First-principles data

According to LDA, Li6NCl3 (No. 164) (remark: doubtful) has a mean electron effective mass of 0.46 m_e.
At the r²SCAN+D3(BJ) level, Pt4Se3SO16 (No. 44) shows a mean electron effective mass of 0.54 m_e.
At the r²SCAN+rVV10 level, InSnAgSe3 (No. 63) (remark: doubtful) shows a mean electron effective mass of 0.23 m_e.
According to r²SCAN, SnHg3Se4 (I-42m) (remark: doubtful: the gap is so narrow that the bands may be inverted) has a mean electron effective mass of 0.24 m_e.
According to PBEsol, CaZnCdTeO6 (R3) has a mean electron effective mass of 0.30 m_e.
According to PBEsol, YNa2KBrCl5 (No. 1) (remark: doubtful) has a mean electron effective mass of 4.08 m_e.
According to r²SCAN, TlGeSbBr6 (P312) (remark: doubtful) has a mean electron effective mass of 0.45 m_e.
At the TASK level, Na2LaSbTe4 (P2/m) (remark: doubtful) shows a mean electron effective mass of 0.30 m_e.
According to v2-sregTM, MgBaSeSO8 (No. 146) has a mean electron effective mass of 0.68 m_e.
According to optB88-vdW, C7NH3Se (No. 1) (remark: doubtful) has a mean electron effective mass of 0.47 m_e.
According to PBEsol, SrB2SnS6 (No. 2) has a mean electron effective mass of 0.91 m_e.
At the PBEsol level, Zn3SrBa3F14 (No. 157) shows a mean electron effective mass of 0.57 m_e.
According to optB88-vdW, Sn4GeSSe9 (Cm) (remark: doubtful) has a mean electron effective mass of 0.38 m_e.
At the r²SCAN+D3(BJ)-ATM level, Ag2In2GeO6 (C2/m) shows a mean electron effective mass of 0.39 m_e.
At the rVV10 level, a sheet of SnTeS4 (Pmn21) (4 layers) shows a mean electron effective mass of 0.21 m_e.
At the BEEF-vdW level, ordered Mg0.2Zn0.8S0.8Se0.2 (No. 44) shows a mean electron effective mass of 0.18 m_e.
According to r²SCAN, TiNa2TeO6 (No. 148) has a mean electron effective mass of 0.60 m_e.
At the PBEsol level, strontium orthostannate (No. 64) shows a mean electron effective mass of 0.39 m_e.
At the LDA level, a 2D sheet of Pt2SnSe6 (No. 162) (2 monolayers) shows a mean electron effective mass of 0.78 m_e.
According to TASK, Be6Mn8Si6O24SeS (P23) (remark: not the ground state) has a mean electron effective mass of 0.45 m_e.
According to r²SCAN, ordered Mg0.5Zn0.5SiSbAs (No. 5) (remark: doubtful) has a mean electron effective mass of 0.17 m_e.
According to LDA, In2RbCsAs2O (No. 8) has a mean electron effective mass of 0.14 m_e.
At the rVV10 level, Li4H16As3PC4O12 (P1) (remark: doubtful: the cell isn't fully relaxed) shows a mean electron effective mass of 0.59 m_e.
At the r²SCAN level, Al6SO2Se6 (No. 44) shows a mean electron effective mass of 0.30 m_e.
At the HSE12 level, Sr2SbBr (I41/amd) (remark: doubtful) shows a mean electron effective mass of 0.39 m_e.
At the SCAN level, Tl2MgCl4 (No. 12) shows a mean electron effective mass of 0.98 m_e.
At the r²SCAN+rVV10 level, Ba2Zr3O8 (C2/m) shows a mean electron effective mass of 1.30 m_e.
According to r²SCAN, InGa2ScO6 (No. 15) has a mean electron effective mass of 0.33 m_e.
According to r²SCAN+D3(BJ)-ATM+SOC, Pt4HfS4Se6 (No. 8) has a mean electron effective mass of 0.54 m_e.
According to OFR2, MgKSbCl6 (No. 149) has a mean electron effective mass of 1.31 m_e.
According to PBEsol, AuAgK2S2 (No. 12) has a mean electron effective mass of 0.39 m_e.
At the LDA level, CdGaAsS (R3m) shows a mean electron effective mass of 0.03 m_e.